Calculated properties

| Compound | System | Theory | Remark | Core-level Ga 2p3/2 binding-energy shift (relative to Ga bonded to 3 C in gaseous GaEt3) [eV] |
|---|---|---|---|---|
| bare amorphous InGaZnO4 | Ga atom (bonded to 2 C, and to O of the surface) of intact adsorbed GaEt3, coverage 0.86 per nm² | HSE06 ΔSCF on r2SCAN+rVV10 geometries | not checked against measurements; one small patch, and a learned potential made the glass; partly dissociated, with a bond stretched by over 18%; at best metastable, as a reacted form is lower | 0.29 |